Sr5Sb2O2 (Ima2) was studied in HSE06, where its calculated bandgap equals 1.98 eV. Within HSE06, CuGeAsS (R3m) is found to have a calculated smallest direct band-gap energy E_g,dir of 0.34 eV, a calculated fundamental gap including spin–orbit effects of 0.34 eV, a mass per unit volume of 4.97 g/cm^3 and an energy relative to competing phases of -32 meV/atom. rhombohedral Ni2IrSn4 (R-3m, rhombohedral) (spin-orbit: if heavy) was studied in the bands' velocities (r²SCAN, with PBEsol's spin-orbit correction), where its bare plasma frequency from the r2SCAN functional, after any correction for spin-orbit effects equals 5.47 eV. orthorhombic Zn10Ni3O16 (Pmn21, orthorhombic) was studied in r²SCAN+U, where its volume per atom equals 10.1 Å3/atom. Within r2SCAN, a (121)-oriented surface of orthorhombic NaSrI2Br (Pnma, orthorhombic) is found to have an ionization potential of 6.55 eV. ZnGeN2 (Pmc21) (temperature: 300) was studied in Boltzmann equation in PET-MAD, on a structure that the potential relaxed and DFT didn't, where its off-diagonal fraction κ_OD/κ_L at 300 K (phonon Boltzmann transport, MLFF) equals 0.16 %, its 4-phonon scattering normalised by total scattering for heat-transporting modes at 300 K (phonon Boltzmann equation, MLFF) equals 3.9 %, its cutoff MFP giving half of the total lattice thermal conductivity at 300 K by the BTE with a machine-learned force field equals 441.1 nm, its a-axis lattice thermal conductivity at 300 K (BTE, machine-learned potential) equals 83.28 W/m·K, its κ_lat along the b axis at 300 K from the phonon Boltzmann equation with a machine-learned potential equals 66.90 W/m·K and its lattice contribution to the c-axis thermal conductivity at 300 K from Boltzmann transport theory with a machine learning potential (MLP) equals 75.93 W/m·K. Within ensemble Monte Carlo (on r²SCAN's valleys corrected by HSE06), rhombohedral YInSe3 (R3m, rhombohedral) is found to have a percentage fall in electron velocity from its maximum on doubling the field of 27 %, an electron peak velocity v_peak of 1.23 10⁷ cm/s, an applied field needed to bring electrons to 90% of their highest drift velocity of 39 kV/cm, a longitudinal electron mobility (∥ E, Monte Carlo) of 350 cm2/V·s, a field E_peak of maximum electron drift velocity of 54 kV/cm and an average energy per electron in an electric field of 100 kV/cm of 0.545 eV. orthorhombic RuTeSe (Pca21, orthorhombic) was studied in HSE06 with spin-orbit coupling, where its HSE06+SOC band gap equals 0.86 eV, its HSE06 spin-splitting energy ΔE at the VBM equals 95 meV, its CB-edge spin splitting Δ_c from HSE06 equals 0.000 meV, its CBM k-linear spin-splitting strength (HSE06+SOC) equals 0.11 eV Å, its Rashba character of the spin texture around the conduction band minimum in HSE06 equals 14 % and its proportion of conduction band edge spin polarization along one axis, HSE06 hybrid functional equals 84 %. Within r²SCAN, at 300 K with vibrations, trirutile Al2TeO6 is found to have a V(300 K) from r2SCAN with phonon contributions of 9.72 Å3/atom. Within time-dependent r²SCAN, orthorhombic W2ReB6 (Cmcm, orthorhombic) is found to have a main EELS peak energy (TDDFT) of 26.3 eV. Within r2SCAN, a (01-12)-oriented surface of trigonal Sc2Ru3In (P-3m1, trigonal) is found to have a work function φ of 3.69 eV. Within r2SCAN, the (1-10) surface of K3As4OBr2Cl4F7 (P1) is found to have a surface energy γ of 0.09 J m-2. Within HSE06, tetragonal Cu2Be3Te4 (P-4m2, tetragonal) is found to have a calculated smallest direct band-gap energy E_g,dir of 1.94 eV. trigonal BiCuSn3Te5 (P3m1, trigonal) was studied in r²SCANh, where its magnetic moment equals 0.00 μB/atom. CaLaHOCl2 (P4/nmm) was studied in r2SCAN, where its modulus of rigidity (G) equals 31 GPa and its elastic modulus (E) equals 79 GPa. Within r²SCAN+rVV10, CdGe8Se2 (P-3m1) is found to have a calculated bandgap of 0.00 eV.